[PET-OMAD-S (machine-learned potential)] orthorhombic C2HfSi in Pmc21, no. 26, -3.6% (001) biaxial strain: energy relative to the unstrained cell = 37.55 meV/atom, mean in-plane stress, positive in tension = -12.09 GPa
[rev-vdW-DF2] 1T-HfS2, uniaxial [1-100] strain of +1%: energy relative to the unstrained cell = 0.854 meV/atom, uniaxial stress, positive in tension = 1.335 GPa
[PBEsol] tetragonal AgK2O4Sb in I-4, no. 82, +2% (001) biaxial strain, out-of-plane dimension fixed: energy relative to the unstrained cell = 4.726 meV/atom, mean in-plane stress, positive in tension = 1.996 GPa
[optB88-vdW] SiO2 in C2221, +2.4% shear strain between [100] and [010]: energy relative to the unstrained cell = 0.282 meV/atom, shear stress = 0.433 GPa